a-In–Ga–Zn–O with cation ratio In:Ga:Zn = 2:2:1, In atom (bonded to 6 O; 3.54 Å from the defect) at interstitial H (charge -1; as H on metal; nearest metals Ga at 1.6 Å, Ga at 2.4 Å, Zn at 2.5 Å, Zn at 3.0 Å and In at 3.5 Å); r2SCAN meta-GGA (remark: not checked against measurements; a learned potential made the glass; usually not the lowest form at this charge; includes a lasting rearrangement of the glass; without the cell's charged background, about 0.2 eV higher per unit of positive charge; with the core hole its sign may differ); initial-state In 1s binding-energy shift (relative to its element's mean in the defect-free film) -0.04 eV; initial-state In 1s binding-energy shift (relative to the same atom without the defect) 0.07 eV
(Y, Nb)-codoped t-ZrO<sub>2</sub> (P42/nmc) with dopants on 6.25% and 6.25% of cation sites, respectively, epitaxially strained to the (001) plane of the polar phase at 0% biaxial strain, in its own lowest-energy orientation, single Zr<sub>28</sub>Y<sub>2</sub>Nb<sub>2</sub>O<sub>64</sub> SQS; r²SCAN+rVV10 (remark: not checked against measurements); mean optical permittivity 5.08
a-In–Ga–Zn–O with cation ratio In:Ga:Zn = 5:1:3, O atom (bonded to 2 In and 1 Ga; 3.47 Å from the defect) at an O vacancy (charge 0; the missing O was bonded to 2 In, 1 Ga and 1 Zn; nearest metals In at 1.6 Å, In at 2.0 Å, Zn at 2.5 Å, Ga at 2.8 Å and Zn at 3.6 Å); r2SCAN meta-GGA (remark: such values missed their lab check; a learned potential made the glass); quadrupole coupling C_Q of ¹⁷O 5.19 MHz; field-gradient asymmetry η 0.54
the reaction SiH2F* → SiH2* + F* on Si-terminated NiSi2(111); optB88-vdW//rev-vdW-DF2 (remark: the same calculation in rev-vdW-DF2 missed its lab check); activation barrier from the adsorbed reactant 0.85 eV
a-In–Ga–Zn–O with cation ratio In:Ga:Zn = 1:1:2, In atom (neighbours O at 2.06, 2.10, 2.11, 2.17 and 2.17 Å; nearest metal Zn at 3.07 Å; 4.1 Å from the defect) at an O vacancy (charge +1; the missing O was bonded to 3 In and 1 Zn; nearest metals In at 2.0 Å, Zn at 2.0 Å, In at 2.4 Å, In at 2.8 Å and Zn at 3.7 Å); HSE06 on r²SCAN geometries (remark: a learned potential made the glass; this form is never the stable one in HSE06); net s spin on the atom (in its PAW sphere) 0.006 electrons; net p spin on the atom (in its PAW sphere) 0.003 electrons; net d spin on the atom (in its PAW sphere) 0.001 electrons
reaction WH<sub>4</sub>(g) + e⁻ → WH<sub>3</sub>⁻(g) + H(g); ωB97M-V//ωB97X-D3(BJ) (remark: not checked against measurements); thermochemical threshold energy at 0 K 2.08 eV
Zn_Sn in free-standing monolayer 1T-SnSe<sub>2</sub>; r²SCAN+rVV10 (remark: a shallow level, mostly set by the cell's size; depends on the cell's size; the same atoms are lower as another defect; such values missed their lab check); transition level above valence band (+2/+1) 0.19 eV; transition level below conduction band (+2/+1) 0.91 eV; transition level relative to the vacuum level (+2/+1) -6.15 eV
gas-phase dissociation InMe(nBu)⁻ → In(nBu) + CH3⁻; ωB97M-V//ωB97X-D3(BJ) (remark: not checked against measurements); dissociation energy at 0 K 2.40 eV
regular Si-O bond near the interface of SiO2 on Si0.5Ge0.5(001) strained to Si, 0.6 Å into the Si0.5Ge0.5 from interface 1, total charge 0, reaction: Si-O + H2 → Si-H + H-O; HSE06 hybrid DFT (remark: one path at one site in one model; the reactants have a lower arrangement; not checked against measurements); energy of the initial state relative to the neutral site alone and H2 in the gas 0.32 eV
polar orthorhombic (Pca21) HfO2 with Sc on 6.25% of the cation sites and F on 3.12% of the anion sites, stress-free, one quasi-random Hf30Sc2O62F2 cell; r²SCAN+rVV10; mean Bader charge of Sc 2.14 e; mean Bader charge of Hf 2.73 e; mean Bader charge of O -1.36 e; mean Bader charge of F -0.82 e
amorphous Ga2O3, reaction Ga-O + H2O → Ga-OH + H-O of one molecule with one Ga-O bond, at one 1.84 Å bond picked as typical, with the attacked Ga bonded to 4 O, and the leaving O to 3 Ga at angles of 114° and 114° to the bond; PBE0-D3(BJ) on r²SCAN+rVV10 geometries (remark: not checked against measurements; a learned potential made the glass; other bonds change too; the search is unsure in glasses with a metal); energy of the molecule beside the bond before it reacts (relative to the free gas and the empty glass) 0.55 eV
Si–F bond breaking by H<sub>3</sub>PO<sub>4</sub>-assisted water attack on the Si(OSiH<sub>3</sub>)<sub>3</sub>–F cluster model of fluorinated SiO<sub>2</sub> in aqueous media, 3 additional explicit water molecules, 1 M etchant, associative mechanism; ωB97M-V/SMD//B3LYP-D4 (remark: this method missed its lab check; the change with temperature is unreliable); Gibbs energy barrier at 80 °C (largest rise from the reactants or any minimum reached first) 83.8 kJ/mol; log10 of the Eyring rate per bond in s⁻¹ (80 °C, 1 mol/L of etchant) 0.5; Gibbs energy barrier at 160 °C (largest rise from the reactants or any minimum reached first) 101.8 kJ/mol; log10 of the Eyring rate per bond in s⁻¹ (160 °C, 1 mol/L of etchant) 0.7
clean TiN (100) facet, reaction W(CO)6 → W(CO)5* + CO* at a full inhibitor layer of butanethiol (bound by BuSH → C4H9S* + ½ H2; 5.6 per nm²), less one molecule per cell,, A = 1.78 nm², P = 10 Pa; transition-state theory on rev-vdW-DF2//r²SCAN+rVV10 (remark: not checked against measurements; an unconfirmed saddle; other bonds change too; the reference layer relaxed to a lower form; with estimated vibrations); log10 of the reverse rate constant in s⁻¹ (250 °C) 0.2
aqueous-phase [Fe(NH<sub>3</sub>)<sub>5</sub>(H<sub>2</sub>O)]3+, octahedral, S = 1/2; ωB97M-V/SMD//B3LYP-D4 with no outer waters; intrinsic atomic orbital charge on Fe 1.40 e; mean intrinsic atomic orbital charge per ammonia ligand 0.28 e; intrinsic atomic orbital charge on the water ligand 0.19 e; intrinsic atomic orbital charge on the most positive H 0.451 e; spin population on Fe 1.09
a shorted capacitor of tetragonal (P4mm) PbTiO3 (001) between RuO2-ended SrRuO3(001) electrodes, 17 cation planes thick, ending in PbO, at -2% biaxial strain, cubic perovskite SrRuO3 strained to fit the film, abrupt single-domain model; RPBE on r²SCAN+rVV10 geometries (remark: the same calculation in HSE06 missed its lab check; sensitive to spin; carriers spilled into the film in r2SCAN+rVV10, so barriers and fields reflect a pinned band edge, not the interface); electron barrier (interface that the polarization points away from) 1.30 eV; electron barrier (interface that the polarization points toward) -0.31 eV; hole barrier (interface that the polarization points away from) 0.48 eV; hole barrier (interface that the polarization points toward) 2.09 eV
isolated slab with 6 metal-atom layers built from bulk ferroelectric Pca21 Hf<sub>0.5</sub>Zr<sub>0.5</sub>O<sub>2</sub> in the (100) orientation, polar axis c, Hf and Zr in alternate planes, 1×2 cell, bare, doped with 2 Y for Hf and 1 O vacancy per 51 Å² cell, dopants in the outermost cation layer at the face with the lower vacuum level before doping; LDA on r²SCAN+rVV10 geometries (remark: not checked against measurements; the doped film is only metastable); solution energy (taking up bixbyite Y2O3 and giving off monoclinic HfO2) -0.083 eV per Y; change on doping in the vacuum-level step (face with the higher vacuum level before doping minus face with the lower vacuum level before doping) 1.16 eV
solid Zn2(S2CNEt2)4, 2 formula units per primitive cell of the P21/c molecular crystal; rev-vdW-DF2 (remark: this method missed its lab check on differences between like compounds; melting and decomposition are ignored; this method overstates metal-organics' vapor pressures, on average over tenfold; this functional's sublimation energies depend on the pseudopotentials); log10 of the vapor pressure in Pa (25 °C) -8.8; log10 of the vapor pressure in Pa (175 °C) 0.2; log10 of the vapor pressure in Pa (225 °C) 2.0; log10 of the vapor pressure in Pa (275 °C) 3.5; sublimation temperature at a vapor pressure of 1 Torr 501 K
Li + S system (two neutral atoms in free space), lowest-energy electronic solution found, head-on encounter, energy as E<sub>CM</sub>; scalar-relativistic r²SCAN (remark: not checked against measurements); distance of closest approach (at 1 eV) 1.433 Å; distance of closest approach (at 3 eV) 1.335 Å; distance of closest approach (at 10 eV) 1.129 Å; distance of closest approach (at 30 eV) 0.848 Å; distance of closest approach (at 100 eV) 0.585 Å; distance of closest approach (at 300 eV) 0.3982 Å
tetragonal SnO<sub>2</sub> (P42/mnm) doped with 8.6×10²⁰ cm⁻³ Ge (3.12% of the Sn sites), periodic charge-neutral doping, pristine r2SCAN lattice constants, SOC not included; r2SCAN meta-GGA (remark: not checked against measurements); dopant scattering potential for electrons (rms matrix element times cell volume, between states 0.66 Å⁻¹ apart and 1.28 eV from the band edge) 20 eV Å³
4H-silicon carbide, F<sub>C</sub>, 4H phase, F displaced from the C h site on relaxation, +1 charge state, 1×10²⁰ defects per cm³, without scattering by free carriers, isotropic average; r²SCAN + T-matrix and Boltzmann transport (remark: this method missed its lab check on dopants that give free carriers; the defect's scattering is probably a little low); lattice thermal conductivity at 300 K (with only the defect's force-constant change) 173 W/(m K)
bare RuAl(110), surface Al atom (bonded to 6 Ru and 3 Al, and to C and Mo of the adsorbate; level with the adsorbate-free surface's top heavy atom; one of 2 alike) beside intact adsorbed Mo(CO)6, coverage 1.00 per nm²; PBEsol ΔSCF on r²SCAN+rVV10 geometries (remark: its lab check passed, but had no case like this; at best metastable, as a reacted form is lower); core-level Al 2p3/2 binding-energy shift (relative to the substrate's own line) 0.51 eV
boron nitride [F-43m, #216], Sb<sub>B</sub>, q = +1, 1 unpaired spin, defect density 1e20 cm⁻³, without phonon-carrier scattering; HSE06 (partly with r²SCAN force constants) + T-matrix and Boltzmann transport (remark: the same calculation in r2SCAN missed its lab check on dopants that give free carriers; the defect's scattering is probably a little low; leaves out scattering by the defect's spin or reorientation; from a small supercell, whose images affect the defect strongly); mean phonon-defect scattering rate (3 THz) 3.9 ns⁻¹; mean phonon-defect scattering rate (4 THz) 28 ns⁻¹; mean phonon-defect scattering rate (6 THz) 820 ns⁻¹; mean phonon-defect scattering rate (8 THz) 110 ns⁻¹; mean phonon-defect scattering rate (12 THz) 98 ns⁻¹; mean phonon-defect scattering rate (16 THz) 140 ns⁻¹
wurtzite aluminum nitride [P6<sub>3</sub>mc, #186], (H<sub>i</sub>–O<sub>N</sub>) defect complex, charge +1, spin 1/2, about Cs symmetry, nucleus: Al with 3 N at 1.87 to 1.89 Å, 1 H at 1.96 Å and 1 O at 1.98 Å, 1.96 Å from the atom with the most spin, mean of 2 alike; HSE06 hybrid DFT (remark: this charge is never the stable one); quadrupole coupling eQVzz/h of ²⁷Al 13.7 MHz; field-gradient asymmetry η 0.29; net spin on the atom (in its Voronoi cell) 0.005 electrons; net s spin on the atom (in its PAW sphere) -0.003 electrons; net p spin on the atom (in its PAW sphere) -0.001 electrons; net d spin on the atom (in its PAW sphere) 0.008 electrons
Si atom dissolved interstitially in amorphous Ti<sub>35</sub>Al<sub>15</sub>N<sub>50</sub>, initially placed in the largest voids and relaxed, averaged over sites; PBEsol on r²SCAN geometries (remark: not checked against measurements; a learned potential made the glass); solution energy (against bulk Si) 0.19 eV